HSE06 hybrid DFT predicts that Au on Si's site next to S on Si's site in diamond cubic Si (Fd-3m) has a trap level Et − Ev (+1/0) of 0.53 eV, a trap depth Ec − Et (+1/0) of 0.61 eV, a trap level Et − Ev (0/-1) of 0.97 eV and a trap depth Ec − Et (0/-1) of 0.17 eV.

r2SCAN with HSE06 band edges gives a Hᵢ center in AlYF₆ (#225) a trap level Et − Ev (+1/-1) of 6.28 eV and a trap depth Ec − Et (+1/-1) of 3.28 eV.